Relaxed structures from a DFT study of CH3CCHC(CH2)O adsorbed on Al-terminated Ni2Al3(10-11)

They can include metastable forms and reference structures, such as a clean host or a free molecule. Learned potentials proposed many of the starting structures, and made any amorphous part.

A slab (Al60C5H6Ni30O), relaxed in rev-vdW-DF2 with the first 50 atoms held:
102
Lattice="11.7163 0 0 -5.5533 10.3166 0 0 0 25" pbc="T T F"
Al 5.361 1.13 6
Al 1.908 3.193 6
Al -1.546 5.256 6
Al 6.716 7.32 6
Al 3.262 9.383 6
Al 2.685 0.572 6.107
Al 8.154 1.882 6.054
Al -0.769 2.635 6.107
Al 4.7 3.946 6.054
Al 7.493 4.698 6.107
Al 1.246 6.009 6.054
Al 4.039 6.762 6.107
Al -2.208 8.072 6.054
Al 0.585 8.825 6.107
Al 6.055 10.136 6.054
Ni 9.837 0.777 7.418
Ni 6.383 2.841 7.418
Ni 2.929 4.904 7.418
Ni -0.524 6.967 7.418
Ni -3.978 9.031 7.418
Ni 7.162 0.221 7.528
Ni 3.708 2.284 7.528
Ni 0.254 4.348 7.528
Ni -3.2 6.411 7.528
Ni 5.063 8.474 7.528
Al 2.598 0.427 8.839
Al -0.856 2.49 8.839
Al 7.407 4.553 8.839
Al 3.953 6.617 8.839
Al 0.499 8.68 8.839
Al 5.391 1.179 8.892
Al 8.184 1.932 8.946
Al 1.937 3.243 8.892
Al 4.73 3.995 8.946
Al -1.517 5.306 8.892
Al 1.276 6.059 8.946
Al 6.746 7.369 8.892
Al -2.178 8.122 8.946
Al 3.292 9.433 8.892
Al 6.085 10.185 8.946
Ni 7.074 0.074 10.257
Ni 3.62 2.138 10.257
Ni 0.166 4.201 10.257
Ni -3.287 6.264 10.257
Ni 4.975 8.328 10.257
Ni 0.945 1.582 10.366
Ni 9.207 3.645 10.366
Ni 5.753 5.708 10.366
Ni 2.299 7.771 10.366
Ni -1.155 9.835 10.366
Al 4.668 3.866 11.625
Al 2.595 0.43 11.719
Al 8.092 1.787 11.666
Al 1.992 3.282 11.743
Al 7.427 4.606 11.74
Al -1.497 5.387 11.71
Al 1.2 5.921 11.664
Al 3.972 6.635 11.7
Al 6.771 7.423 11.749
Al -2.261 7.997 11.673
Al 0.509 8.718 11.729
Al 6.002 10.061 11.651
Al 5.398 1.219 11.754
Al -0.802 2.527 11.757
Al 3.326 9.477 11.764
Ni 9.144 3.494 13.07
Ni 6.417 2.911 13.206
Ni 2.993 5.006 13.244
Ni 5.636 5.49 13.247
Ni -0.465 7.042 13.243
Ni 2.216 7.636 13.15
Ni -1.27 9.64 13.25
Ni 9.848 0.867 13.283
Ni 0.817 1.371 13.255
Ni -3.907 9.079 13.304
Al -1.259 5.074 14.318
Al 2.763 0.732 14.449
Al 5.474 1.059 14.446
Al 1.711 3.303 14.398
Al 4.458 3.558 14.362
Al 4.105 6.892 14.442
Al 6.781 7.22 14.417
Al 5.858 9.784 14.399
Al 7.525 4.662 14.545
Al 1.218 5.919 14.504
Al -2.325 7.739 14.518
Al 0.577 8.785 14.543
Al 3.148 9.462 14.47
Al 8.064 1.881 14.576
Al -0.83 2.478 14.691
C -3.299 6.277 15.758
O 8.078 3.422 15.97
C -2.223 5.298 16.241
C 9.254 3.907 16.435
C -1.44 2.925 16.714
H 6.9 7.608 16.756
H -1.422 5.715 16.873
C 7.638 6.812 16.991
H 9.889 2.002 17.165
H -0.569 3.319 17.252
H 7.08 6.006 17.499
H -3.382 7.257 17.725

A slab (Al60C5H6Ni30O), relaxed in rev-vdW-DF2 with the first 50 atoms held:
102
Lattice="11.7163 0 0 -5.5533 10.3166 0 0 0 25" pbc="T T F"
Al 5.361 1.13 6
Al 1.908 3.193 6
Al -1.546 5.256 6
Al 6.716 7.32 6
Al 3.262 9.383 6
Al 2.685 0.572 6.107
Al 8.154 1.882 6.054
Al -0.769 2.635 6.107
Al 4.7 3.946 6.054
Al 7.493 4.698 6.107
Al 1.246 6.009 6.054
Al 4.039 6.762 6.107
Al -2.208 8.072 6.054
Al 0.585 8.825 6.107
Al 6.055 10.136 6.054
Ni 9.837 0.777 7.418
Ni 6.383 2.841 7.418
Ni 2.929 4.904 7.418
Ni -0.524 6.967 7.418
Ni -3.978 9.031 7.418
Ni 7.162 0.221 7.528
Ni 3.708 2.284 7.528
Ni 0.254 4.348 7.528
Ni -3.2 6.411 7.528
Ni 5.063 8.474 7.528
Al 2.598 0.427 8.839
Al -0.856 2.49 8.839
Al 7.407 4.553 8.839
Al 3.953 6.617 8.839
Al 0.499 8.68 8.839
Al 5.391 1.179 8.892
Al 8.184 1.932 8.946
Al 1.937 3.243 8.892
Al 4.73 3.995 8.946
Al -1.517 5.306 8.892
Al 1.276 6.059 8.946
Al 6.746 7.369 8.892
Al -2.178 8.122 8.946
Al 3.292 9.433 8.892
Al 6.085 10.185 8.946
Ni 7.074 0.074 10.257
Ni 3.62 2.138 10.257
Ni 0.166 4.201 10.257
Ni -3.287 6.264 10.257
Ni 4.975 8.328 10.257
Ni 0.945 1.582 10.366
Ni 9.207 3.645 10.366
Ni 5.753 5.708 10.366
Ni 2.299 7.771 10.366
Ni -1.155 9.835 10.366
Al 8.109 1.793 11.627
Al 4.656 3.866 11.64
Al 1.199 5.918 11.641
Al 2.615 0.434 11.705
Al -0.861 2.5 11.676
Al 7.415 4.579 11.696
Al 3.982 6.653 11.734
Al -2.253 7.995 11.657
Al 0.494 8.692 11.711
Al 3.295 9.465 11.745
Al 5.995 10.013 11.688
Al 5.423 1.216 11.774
Al 1.967 3.279 11.777
Al -1.495 5.347 11.806
Al 6.791 7.407 11.758
Ni 0.827 1.437 13.089
Ni 9.874 0.761 13.222
Ni 6.459 2.943 13.246
Ni 9.095 3.477 13.185
Ni 5.661 5.532 13.196
Ni 2.192 7.588 13.191
Ni -1.282 9.656 13.244
Ni 2.981 4.981 13.263
Ni -0.471 7.047 13.29
Ni -3.937 9.144 13.318
Al 7.963 1.528 14.36
Al -0.89 2.501 14.379
Al 4.542 3.681 14.409
Al 1.124 5.784 14.42
Al 6.612 7.383 14.441
Al -2.394 7.743 14.426
Al 3.362 9.281 14.448
Al 2.659 0.694 14.484
Al 5.295 1.164 14.472
Al 1.816 3.263 14.505
Al 7.578 4.819 14.454
Al 4.042 6.722 14.532
Al 0.656 8.941 14.453
Al -1.453 5.178 14.563
Al 6.01 10.059 14.696
C 0.222 4.323 15.743
O 1.894 1.975 15.998
C -0.241 2.966 16.286
C 0.629 1.837 16.443
H 1.048 6.252 16.604
C 0.171 0.499 16.708
H -1.127 2.961 16.942
C 0.724 5.225 16.908
H -4.618 10.16 17.144
H 10.93 0.439 17.239
H 1.589 4.773 17.424
H -0.081 5.395 17.645

A slab (Al60C5H6Ni30O), relaxed in rev-vdW-DF2 with the first 50 atoms held:
102
Lattice="11.7163 0 0 -5.5533 10.3166 0 0 0 25" pbc="T T F"
Al 5.361 1.13 6
Al 1.908 3.193 6
Al -1.546 5.256 6
Al 6.716 7.32 6
Al 3.262 9.383 6
Al 2.685 0.572 6.107
Al 8.154 1.882 6.054
Al -0.769 2.635 6.107
Al 4.7 3.946 6.054
Al 7.493 4.698 6.107
Al 1.246 6.009 6.054
Al 4.039 6.762 6.107
Al -2.208 8.072 6.054
Al 0.585 8.825 6.107
Al 6.055 10.136 6.054
Ni 9.837 0.777 7.418
Ni 6.383 2.841 7.418
Ni 2.929 4.904 7.418
Ni -0.524 6.967 7.418
Ni -3.978 9.031 7.418
Ni 7.162 0.221 7.528
Ni 3.708 2.284 7.528
Ni 0.254 4.348 7.528
Ni -3.2 6.411 7.528
Ni 5.063 8.474 7.528
Al 2.598 0.427 8.839
Al -0.856 2.49 8.839
Al 7.407 4.553 8.839
Al 3.953 6.617 8.839
Al 0.499 8.68 8.839
Al 5.391 1.179 8.892
Al 8.184 1.932 8.946
Al 1.937 3.243 8.892
Al 4.73 3.995 8.946
Al -1.517 5.306 8.892
Al 1.276 6.059 8.946
Al 6.746 7.369 8.892
Al -2.178 8.122 8.946
Al 3.292 9.433 8.892
Al 6.085 10.185 8.946
Ni 7.074 0.074 10.257
Ni 3.62 2.138 10.257
Ni 0.166 4.201 10.257
Ni -3.287 6.264 10.257
Ni 4.975 8.328 10.257
Ni 0.945 1.582 10.366
Ni 9.207 3.645 10.366
Ni 5.753 5.708 10.366
Ni 2.299 7.771 10.366
Ni -1.155 9.835 10.366
Al 8.102 1.8 11.636
Al -2.247 7.999 11.646
Al 6.001 10.049 11.639
Al -0.836 2.53 11.734
Al 1.985 3.303 11.7
Al 4.64 3.855 11.676
Al 7.418 4.556 11.692
Al 1.182 5.914 11.701
Al 3.941 6.617 11.67
Al 0.504 8.693 11.72
Al 2.634 0.485 11.761
Al 5.429 1.22 11.783
Al -1.5 5.364 11.768
Al 6.775 7.416 11.757
Al 3.306 9.457 11.774
Ni 5.685 5.573 13.131
Ni 9.835 0.842 13.247
Ni 0.83 1.385 13.174
Ni 9.101 3.443 13.186
Ni 2.969 4.996 13.18
Ni 2.183 7.615 13.214
Ni -1.288 9.68 13.219
Ni 6.395 2.98 13.308
Ni -3.924 9.082 13.267
Ni -0.386 7.03 13.35
Al 1.721 3.288 14.325
Al 7.888 1.584 14.402
Al 7.633 4.825 14.419
Al -1.299 5.107 14.426
Al 4.093 6.826 14.405
Al -2.343 7.713 14.4
Al 5.883 9.879 14.421
Al 5.105 1.309 14.477
Al -0.814 2.54 14.532
Al 6.71 7.306 14.472
Al 0.601 9.008 14.466
Al 3.239 9.368 14.484
Al 2.573 0.508 14.595
Al 4.639 3.966 14.588
Al 1.344 5.916 14.79
C 3.528 1.736 15.902
C 2.556 2.869 16.246
O 4.147 4.618 16.231
C 2.917 4.225 16.536
H 1.655 2.541 16.793
C 1.944 5.279 16.795
H 4.78 0.266 17.003
C 4.201 1.191 17.179
H 1.032 4.94 17.302
H 2.394 6.148 17.294
H 4.89 1.931 17.626
H 3.438 0.958 17.944

A slab (Al60C5H6Ni30O), relaxed in rev-vdW-DF2 with the first 50 atoms held:
102
Lattice="11.7163 0 0 -5.5533 10.3166 0 0 0 25" pbc="T T F"
Al 5.361 1.13 6
Al 1.908 3.193 6
Al -1.546 5.256 6
Al 6.716 7.32 6
Al 3.262 9.383 6
Al 2.685 0.572 6.107
Al 8.154 1.882 6.054
Al -0.769 2.635 6.107
Al 4.7 3.946 6.054
Al 7.493 4.698 6.107
Al 1.246 6.009 6.054
Al 4.039 6.762 6.107
Al -2.208 8.072 6.054
Al 0.585 8.825 6.107
Al 6.055 10.136 6.054
Ni 9.837 0.777 7.418
Ni 6.383 2.841 7.418
Ni 2.929 4.904 7.418
Ni -0.524 6.967 7.418
Ni -3.978 9.031 7.418
Ni 7.162 0.221 7.528
Ni 3.708 2.284 7.528
Ni 0.254 4.348 7.528
Ni -3.2 6.411 7.528
Ni 5.063 8.474 7.528
Al 2.598 0.427 8.839
Al -0.856 2.49 8.839
Al 7.407 4.553 8.839
Al 3.953 6.617 8.839
Al 0.499 8.68 8.839
Al 5.391 1.179 8.892
Al 8.184 1.932 8.946
Al 1.937 3.243 8.892
Al 4.73 3.995 8.946
Al -1.517 5.306 8.892
Al 1.276 6.059 8.946
Al 6.746 7.369 8.892
Al -2.178 8.122 8.946
Al 3.292 9.433 8.892
Al 6.085 10.185 8.946
Ni 7.074 0.074 10.257
Ni 3.62 2.138 10.257
Ni 0.166 4.201 10.257
Ni -3.287 6.264 10.257
Ni 4.975 8.328 10.257
Ni 0.945 1.582 10.366
Ni 9.207 3.645 10.366
Ni 5.753 5.708 10.366
Ni 2.299 7.771 10.366
Ni -1.155 9.835 10.366
Al 8.09 1.798 11.618
Al 4.666 3.866 11.625
Al 1.191 5.929 11.648
Al 6.015 10.038 11.647
Al 2.598 0.44 11.689
Al -0.851 2.51 11.696
Al -1.473 5.361 11.727
Al 3.973 6.637 11.717
Al -2.28 7.977 11.715
Al 0.506 8.685 11.691
Al 5.415 1.218 11.756
Al 1.965 3.284 11.761
Al 7.462 4.636 11.814
Al 6.761 7.407 11.816
Al 3.316 9.473 11.755
Ni 9.913 0.828 13.242
Ni 0.82 1.445 13.151
Ni 6.419 2.903 13.221
Ni 9.08 3.408 13.161
Ni 5.656 5.501 13.214
Ni 2.213 7.587 13.177
Ni -1.233 9.714 13.153
Ni 2.925 4.996 13.258
Ni -0.509 7.104 13.297
Ni -3.885 9.117 13.275
Al 2.707 0.716 14.42
Al 7.994 1.526 14.369
Al 4.472 3.657 14.368
Al -1.645 5.292 14.356
Al 0.707 8.949 14.419
Al 3.386 9.293 14.448
Al 5.995 9.949 14.445
Al 5.345 1.131 14.472
Al -0.801 2.703 14.459
Al 1.794 3.235 14.467
Al 1.049 5.824 14.451
Al 4.077 6.736 14.48
Al 6.693 7.341 14.555
Al -2.146 8.203 14.74
Al 7.284 4.305 14.921
O 8.546 5.626 15.262
C 7.876 6.64 16.134
C -2.795 7.643 16.56
C 6.691 4.576 16.805
C 7.079 5.844 17.102
H -3.268 8.499 17.07
H -2.045 7.197 17.241
H 4.935 3.373 17.267
C 5.857 3.755 17.745
H 6.764 6.371 18.016
H 6.402 2.856 18.083
H 5.554 4.321 18.643

A slab (Al60C5H6Ni30O), relaxed in rev-vdW-DF2 with the first 50 atoms held:
102
Lattice="11.7163 0 0 -5.5533 10.3166 0 0 0 25" pbc="T T F"
Al 5.361 1.13 6
Al 1.908 3.193 6
Al -1.546 5.256 6
Al 6.716 7.32 6
Al 3.262 9.383 6
Al 2.685 0.572 6.107
Al 8.154 1.882 6.054
Al -0.769 2.635 6.107
Al 4.7 3.946 6.054
Al 7.493 4.698 6.107
Al 1.246 6.009 6.054
Al 4.039 6.762 6.107
Al -2.208 8.072 6.054
Al 0.585 8.825 6.107
Al 6.055 10.136 6.054
Ni 9.837 0.777 7.418
Ni 6.383 2.841 7.418
Ni 2.929 4.904 7.418
Ni -0.524 6.967 7.418
Ni -3.978 9.031 7.418
Ni 7.162 0.221 7.528
Ni 3.708 2.284 7.528
Ni 0.254 4.348 7.528
Ni -3.2 6.411 7.528
Ni 5.063 8.474 7.528
Al 2.598 0.427 8.839
Al -0.856 2.49 8.839
Al 7.407 4.553 8.839
Al 3.953 6.617 8.839
Al 0.499 8.68 8.839
Al 5.391 1.179 8.892
Al 8.184 1.932 8.946
Al 1.937 3.243 8.892
Al 4.73 3.995 8.946
Al -1.517 5.306 8.892
Al 1.276 6.059 8.946
Al 6.746 7.369 8.892
Al -2.178 8.122 8.946
Al 3.292 9.433 8.892
Al 6.085 10.185 8.946
Ni 7.074 0.074 10.257
Ni 3.62 2.138 10.257
Ni 0.166 4.201 10.257
Ni -3.287 6.264 10.257
Ni 4.975 8.328 10.257
Ni 0.945 1.582 10.366
Ni 9.207 3.645 10.366
Ni 5.753 5.708 10.366
Ni 2.299 7.771 10.366
Ni -1.155 9.835 10.366
Al 8.082 1.819 11.628
Al 1.216 5.928 11.639
Al -2.26 7.989 11.649
Al 6.025 10.047 11.633
Al 2.62 0.456 11.735
Al -0.846 2.506 11.693
Al 4.634 3.858 11.682
Al 7.429 4.588 11.732
Al -1.47 5.348 11.747
Al 0.517 8.711 11.721
Al 3.328 9.508 11.695
Al 5.416 1.22 11.754
Al 1.952 3.293 11.754
Al 3.985 6.673 11.773
Al 6.769 7.404 11.798
Ni 9.881 0.88 13.242
Ni 0.842 1.408 13.177
Ni 6.391 2.941 13.24
Ni 9.107 3.454 13.177
Ni 5.671 5.549 13.157
Ni -0.466 7.057 13.246
Ni 2.186 7.583 13.236
Ni -1.288 9.636 13.214
Ni 2.99 4.957 13.271
Ni -3.952 9.097 13.298
Al 3.191 9.419 14.328
Al 5.287 1.16 14.431
Al 7.949 1.629 14.375
Al -0.695 2.738 14.439
Al 1.995 3.122 14.442
Al -1.565 5.249 14.429
Al 1.068 5.683 14.395
Al -2.421 7.735 14.418
Al 5.878 9.898 14.386
Al 2.683 0.569 14.516
Al 0.593 8.896 14.481
Al 4.648 3.853 14.638
Al 7.543 4.665 14.569
Al 3.946 6.703 14.634
Al 6.589 7.306 14.58
C 4.936 7.439 16.2
O 4.969 4.589 16.275
C 6.081 5.23 16.61
C 7.308 4.495 16.679
C 6.058 6.664 16.677
H 3.762 9.245 16.706
H 7.215 3.439 16.956
C 4.515 8.554 17.13
H 8.146 5.016 17.153
H 6.789 7.12 17.361
H 5.363 9.174 17.482
H 4.056 8.106 18.031
